Computed values

(2×1)-reconstructed Si(100) surface with each dimer atom capped by a single H, band of the bend of SiH bonded to three Si (4 modes per cell) at the reacting site before the step Si-H* + SiMe3Cl → Si-SiMe3* + HCl, simulation cell of 1.2 nm² | r2SCAN+rVV10 | min. harmonic freq. in the band 613 cm^-1 | maximum harmonic wavenumber among the band's modes 621 cm^-1
(0001) surface of β-Si₃N₄ bearing 6.0 NH₂ and 6.0 NH per square nanometer, band of the scissor of NH2 bonded to Si (5 modes per cell) at the reacting site before the step N-H* + Hf(NMe2)4 → N-Hf(NMe2)3* + HNMe2, simulation cell of 1.5 nm² | r2SCAN+rVV10 (remark: such values missed their lab check in r2SCAN+rVV10) | min. harmonic freq. in the band 1522 cm^-1 | maximum harmonic wavenumber among the band's modes 1535 cm^-1 | ω_harm for an E-field along the surface normal 1535 cm^-1 | ω_harm (E ∥ surface) 1524 cm^-1
amorphous SiO2 with 2.1 OSiMe3 and 2.1 OH per nm², band of the rock of CH3 bonded to Si (mixed with the bend of OH bonded to Si; antisymmetric Si-C stretch of CH3 bonded to Si; the highest in wavenumber of 3 such; 11 modes per cell), 1.5 nm² cell | r2SCAN+rVV10 (remark: such values missed their lab check in r2SCAN+rVV10; one small patch, and a learned potential made the glass) | min. harmonic freq. in the band 843 cm^-1 | maximum harmonic wavenumber among the band's modes 888 cm^-1 | ω_harm for an E-field along the surface normal 883 cm^-1 | ω_harm (E ∥ surface) 864 cm^-1